* α-cristobalite SiO2(101) slab bearing 4.9 single silanols (≡Si-OH) per square nanometer of surface, band of the skeletal bend at N bonded to two C, Hf and Zn (mixed with the skeletal bend at Hf bonded to three N and O; Zn-N stretch of N bonded to two C, Hf and Zn; one mode per cell) at the reacting site after the step Zn-O-H* + Hf(NMe2)4 → Zn-O-Hf(NMe2)3* + HNMe2 (earlier: ZnMe2 binds at O-H and loses Me as CH4, then H2O replaces the grafted group's Me with OH, releasing CH4), cell area 1.6 nm²: DFT (PBEsol) (remark: such values missed their lab check in r2SCAN+rVV10; the product may have lower forms) wave number (harmonic) 366 cm-1